Simulation summary

formula & space group & case & theory & computed band gap [eV] \\
\hline
SnGe$_{3}$Te$_{4}$ & No. 6 & (001) in-plane biaxial strain of +2% & rev-vdW-DF2 & 0.4 \\
GeSi7C8 & P3m1 & -2.25% uniaxial strain along [0001], other dimensions held & r²SCAN & 2.3 \\
SnS (tin monosulfide) & - & nanosheet, in-plane strain: +1.5%, biaxial & HSE03 & 1.8 \\
LiAsF$_{6}$ (lithium hexafluoroarsenate) & No. 148 & - & SCAN & 5.7 \\